Calculated properties

At the r2SCAN ΔSCF on r2SCAN+rVV10 geometries level, a W atom (in F5W; bonded to 5 F, and to 2 N of the surface) of reacted WF6 (split into F5H2NW (with NH2 from the slab, on N) and F (on Al)) on NH2/H-terminated AlN(10-10) (one NH2 on each top-layer Al, one H on each top-layer N) (surface coverage 1.08 nm⁻²) (remark: not checked against measurements; other products may be lower; less sure, as electrons probably drifted into a level that the hole pulls down; less sure for a transition metal in a compound) shows a core-level W 4f7/2 binding-energy shift (relative to W bonded to 6 F in gaseous WF6) of -4.85 eV and a final-state (screening) part of the W 4f7/2 shift (relative to W bonded to 6 F in gaseous WF6) of -2.03 eV. According to all-electron r2SCAN ΔSCF on r2SCAN+rVV10 geometries, a W atom (bonded to O and 4 F) of gaseous tetrafluorooxotungsten (WOF4) (one molecule in free space) (remark: its lab check passed, but lacked some of these elements; less sure for a transition metal in a compound) has a core-level W 4f7/2 binding-energy shift (relative to W bonded to 6 F in gaseous WF6) of -1.13 eV.